Q: What does r2SCAN meta-GGA give for (N2H4)(Se2Br2)2 [P-1, #2]?
A: The theoretical least direct gap is 1.23 eV.

Task: estimate the r2SCAN+rVV10 result for RbBi2CuTe4 [Cmcm].
Answer: theoretical least direct gap 0.47 eV

Q: What does HSE06 hybrid DFT give for TiGeSiO6 [I212121]?
A: The theoretical least direct gap is 6.06 eV and the density is 3.36 g/cm³.

Q: What does HSE06 hybrid DFT give for LiV4O8 [P1, #1]?
A: The theoretical least direct gap is 1.80 eV and the density is 4.61 g/cm³.

Q: What does r2SCAN+U give for Fe3TiO6 [P1, #1]?
A: The theoretical least direct gap is 1.44 eV.

Task: estimate the r2SCAN meta-GGA result for NaMoSi2O6 [C2/c, #15].
Answer: theoretical least direct gap 2.57 eV

Q: What does r2SCAN meta-GGA give for RbNi(CN)2Cl [I4/mmm]?
A: The theoretical least direct gap is 2.18 eV.

Q: What does HSE06 hybrid DFT give for IrSeBr [Pnma]?
A: The theoretical least direct gap is 1.24 eV.